Crystal & Space group & Functional & Remark & Relative total energy (P2/m phase taken as zero) [meV per atom] \\
\hline
BiSb & P6$_{3}$mc & DFT (PBE) & doubtful: it includes the strain energy of another functional's geometry & 95.56 \\